DFT results

monoclinic La2GaN3 in C2/c by HISS => theoretical lowest direct bandgap 3.234 eV